With DFT-PBE, we obtain for orthorhombic AlZrF$_7$ (space group Imma) a calculated E$_g$^dir of 5.75 eV.